Calculated properties

r²SCAN+rVV10 run on In₄Hf₂SnO₁₂ in P1, #1 (remark: doubtful: it includes the strain energy of another functional's geometry) finished: mixing enthalpy with respect to P1 In₄Sn₃O₁₂ and P1 In₄Hf₃O₁₂ = 8.655 meV atom⁻¹